Simulation summary

Q: What does r2SCAN give for La2Co3CuGe4 [P-4m2]?
A: The ρ is 7.63 g/cm³, the formation energy ΔEcp relative to the most competing phases is 11 meV per atom, the E_coh per atom is 4.69 eV/atom and the DOS at the Fermi level is 0.49 per eV per atom.

Task: estimate the r2SCANh result for monoclinic Mn2GaAl(AsO4)4 [C2, #5].
Answer: calculated band gap Eg 3.26 eV